Simulation summary

## Al3Cu4 [I4/mmm]
r2SCAN results
formation energy: -0.2 eV per atom

## MgGeO₃ [No. 99], in the MgTiO₃ lattice
PBEsol results
hole mass (harmonic mean over directions): 1.559 m_e

## Na₂MgHgF₆ [No. 146], ordering with R3 symmetry, 77% of pairs unlike
vdW-DF results
remark: doubtful: it includes the strain energy of another functional's geometry
formation energy: -3.0 eV per atom

## Ca₂C [No. 225]
PET-OMAD-S (machine-learned potential) results
longitudinal speed of sound in a polycrystal: 6.046 km/s
transverse speed of sound in a polycrystal: 3.337 km/s
elastic Debye temperature: 409.6 K

## Mg₃Ga₃Si₂SbO₁₄ [No. 150]
HSE06 results
volume: 11 Å³ per atom

## TaP [I41md], +3% biaxial strain in the (100) plane, other dimensions held
r2SCAN results
remark: doubtful: two programs disagree under PBEsol
extinction coefficient at 589 nm: 2.235

## YTiPt₆ [No. 123]
r2SCAN results
lattice constant a: 4.014 Å
lattice constant c: 7.999 Å
density: 16.85 g/cm³
mean distance to the nearest neighbour: 2.766 Å

## Cd₂Be₄Se₃Te₃ [No. 156]
GW (G0W0@HSE06) results
calculated band gap: 1.7 eV

## SrPbHf₂O₆ [No. 44]
PBEsol results
extinction coefficient at 193 nm: 1.911

## C₁₀H₁₂N₂ [No. 14], at 2 GPa
rMGGAC results
calculated smallest direct gap: 4.319 eV

## MgH₁₂TeO₉ [No. 146]
PBEsol results
bulk modulus: 40 GPa

## Hg₃SSe₂ [No. 156], uniaxially strained by +1% along [0001]
CAM-B3LYP results
calculated smallest direct gap: 2.206 eV

## ZrW₃O₈ [No. 8]
TASK results
density of states within about 0.4 eV of the Fermi level: 0.308 states/eV per atom

## Mg₂Sc₆N [No. 225]
r2SCAN results
density of states within about 0.2 eV of the Fermi level: 0.802 states/eV per atom
shear modulus (Hill average): 46.96 GPa
Young's modulus (Hill average): 113.6 GPa
elastic constant C11: 103.9 GPa
elastic constant C12: 45.63 GPa
elastic constant C44: 64.68 GPa

## trigonal Te [No. 152]
r2SCAN results
lowest optical phonon at the zone centre (negative if imaginary): 82.21 cm⁻¹

## V2CrSi6 [C222], +3% biaxial strain in the (100) plane
PET-OMat-S (machine-learned potential) results
volume: 13 Å³ per atom